Calculated properties

| Formula | Symmetry | Functional | Result | measured |
|---|---|---|---|---|
| A15 Ti3Ir | Pm-3n | DFT (r2SCAN) | mean interband contribution to Im ε between 800 and 2500 nm 51.2; average C_abs/V of a small sphere in water (λ = 700–1350 nm) 4.0 μm² per μm³; average C_abs/V of a small sphere in water (λ = 400–700 nm) 15.2 μm² per μm³ | - |
| ilmenite LiNbO3 | - | DFT (r2SCAN) | shear modulus G 40.7 GPa; elastic modulus 106 GPa | LiNbO3 (R3c): shear modulus 68 GPa, Young's modulus 170 GPa |